Calculated properties

Formula & Space group & Case & Method & Result \\
\hline
Sc2ZnO4 & R3m & Ti substituting for Sc (6-fold site), 1 in 8 & HSEsol & calculated width of the largest electronic gap close to E$_F$ 2.770 eV; calculated E$_{LUMO}$ − E$_{HOMO}$ 1.584 eV; M$_{tot}$ per cell 0.997 Bohr magnetons; maximum site-projected spin moment 0.875 Bohr magnetons \\
monoclinic GaAl$_2$B$_3$N$_6$ & Cm & - & LDA & calculated width of the largest electronic gap close to E$_F$ 1.421 eV; calculated E$_{LUMO}$ − E$_{HOMO}$ 1.421 eV \\
orthorhombic MgCdZn$_4$O$_6$ & Pmm2 & - & r²SCAN & calculated width of the largest electronic gap close to E$_F$ 1.120 eV; calculated E$_{LUMO}$ − E$_{HOMO}$ 1.120 eV \\
Ga$_6$TeSe$_5$ & - & nanosheet & HSEsol & calculated width of the largest electronic gap close to E$_F$ 2.863 eV; calculated E$_{LUMO}$ − E$_{HOMO}$ 2.863 eV \\